DFT results

Within PET-OMat-S (machine-learned potential), a neutral vacancy on the C sublattice (site 2 of 3) in Si6C5Ge (space group P-4m2) (48-atom cell, from the pure elements) (remark: doubtful: a label or description may not fit the structure that was computed) is found to have a formation energy of 0.36 eV. A neutral vacancy on the Ga sublattice (site 6 of 7) in Ga7N2P3As2 (space group P1) (28-atom cell, from the pure elements) was studied in MS-PBEl (remark: doubtful: it includes the strain energy of another functional's geometry), where its formation energy equals 3.85 eV. Neutral Fe on the Al site in MnFeAl2 (space group Fm-3m) (32-atom cell, from the pure elements) was studied in HSE06 (remark: doubtful: it includes the strain energy of another functional's geometry), where its formation energy equals -0.49 eV. A neutral vacancy on the Pd sublattice (14-fold site) in Sc2Pd3Sn2 (space group R3m) (28-atom cell, from the pure elements) was studied in r2SCAN+SOC (remark: doubtful: it includes the strain energy of another functional's geometry), where its formation energy equals 0.85 eV. Within r2SCAN, neutral Sn on the Si site in SiSn (space group Fmmm) (48-atom cell, Si-rich) is found to have a formation energy of -0.66 eV. Neutral Ti on the In site in MgTi4InC2 (space group P-6m2) (32-atom cell, from the pure elements) was studied in TM (remark: doubtful: it includes the strain energy of another functional's geometry), where its formation energy equals 1.25 eV. A neutral vacancy on the S sublattice in La2OS2 (space group Ibam) (30-atom cell, from the pure elements) was studied in r2SCAN, where its formation energy equals 4.27 eV. Within PET-MAD-S 1.6+D3(BJ) (machine-learned potential), a neutral vacancy on the Se sublattice (site 3 of 7) in Sn3GeSSe7 (space group P3m1) (48-atom cell, from the pure elements) is found to have a formation energy of 0.73 eV.